Computed values

β-Si3N4(0001) terminated with 6.0 NH2 and 6.0 NH groups per nm², reaction N-H* + W(NtBu)2(NMe2)2 → N-W(NtBu)(NHtBu)(NMe2)2* (addition across a double bond), 1.50 nm² cell
functional: RPBE//r²SCAN+rVV10
remark: not checked against measurements
activation energy from the adsorbed state: 3.18 eV
saddle-point energy relative to the reactant asymptote: 3.74 eV
Ea,rev: 0.90 eV
effective activation barrier E_eff (maximum height of any state above any preceding state): 3.74 eV

OH-terminated SiO2(101) (α-cristobalite, single silanols, 4.9 OH nm⁻²), etch step (*O)SiF3 + HF(g) + MeOH(g) → *OH + CH3OH(g) + SiF4(g) (HF breaking the last Si-O back bond, with MeOH as the proton's relay; once the site has reacted with 2 HF), 1.63 nm² cell
functional: r²SCAN+rVV10
remark: this method missed its lab check on barriers; the saddle may be that of another motion
activation energy from the adsorbed state: 0.57 eV
saddle-point energy relative to the separated-reactant asymptote: -0.85 eV
Ea,rev (from adsorbed products): 0.46 eV
largest forward energy span between any two states of the reaction profile, including desorption: 1.32 eV

hydroxylated wurtzite ZnO(10-10), with 3.0 terminal OH, 3.0 bridging OH and 3.0 H2O per nm², etch step *Zn + *OH + HF(g) + H2O(g) → *Zn-F + H2O(g) + H2O(g) (HF turning OH into H2O, with H2O as the proton's relay), 1.34 nm² cell
functional: HSE06-D3(BJ)//r²SCAN+rVV10
remark: not checked against measurements
activation energy from the adsorbed state: 0.35 eV
saddle-point energy relative to the separated-reactant asymptote: -0.96 eV
Ea,rev (from adsorbed products): 0.28 eV
largest forward energy span between any two states of the reaction profile, including desorption: 1.00 eV

Si(111), with one H on each top Si atom, etch step (*Si)2SiI2 → the surface without it + SiI2(g) (SiI2 leaving; once the site has reacted with 1 HI), 1.15 nm² cell
functional: RPBE//r²SCAN+rVV10
remark: r2SCAN+rVV10 missed its lab check on barriers; the saddle may be that of another motion
energy barrier: 1.74 eV
largest forward energy span between any two states of the reaction profile, including desorption: 1.78 eV

hydroxylated α-Al2O3(0001), with 15.3 bridging OH per nm², reaction O-H* + (O)2AlMe* → (O)3Al* + CH4 (later ligand exchange; following O-H* + AlMe3 → O-AlMe2* + CH4 and then O-H* + O-AlMe2* → (O)2AlMe* + CH4; the grafted Al is bonded to two O and one OH of the surface), 1.37 nm² cell
functional: rev-vdW-DF2//r²SCAN+rVV10
remark: r2SCAN+rVV10 missed its lab check on barriers
activation barrier: 1.02 eV
Ea,rev (from adsorbed products): 1.09 eV

InF3 surface with (01-12) orientation, ligand transfer F* + AlCl3 → Cl* + AlFCl2, which hands Cl to a top In atom (originally bonded to 6 F), 1.17 nm² cell
functional: r²SCAN+rVV10
remark: this method missed its lab check on barriers; a higher saddle may lie on the way; a lower path may exist
activation energy from the adsorbed state: 0.61 eV
saddle-point energy relative to the separated reactants: -1.91 eV
reverse activation barrier relative to the adsorbed products: 0.13 eV

Ge(111):H (1 H per top Ge), etch step (*Ge)SiH(OH)2 + HF(g) + H2O(g) → *GeH + H2O(g) + SiHF(OH)2(g) (HF breaking the last Si-Ge back bond, with H2O as the proton's relay), 1.25 nm² cell
functional: r²SCAN+rVV10
remark: this method missed its lab check on barriers
activation energy from the adsorbed state: 1.01 eV
saddle-point energy relative to the separated-reactant asymptote: -0.16 eV
Ea,rev (from adsorbed products): 1.75 eV

pristine monoclinic HfO2(-111), ligand transfer O* + Hacnac → O-H* + acnac* (acnac = 4-iminopent-2-en-2-olate), which hands acnac to a top Hf atom (originally bonded to 6 O), 1.31 nm² cell
functional: RPBE//r²SCAN+rVV10
remark: not checked against measurements; the barrier may be largely the molecule's release from another site
activation energy from the adsorbed state: 0.52 eV
saddle-point energy relative to the separated reactants: 0.15 eV
reverse reaction barrier: 0.31 eV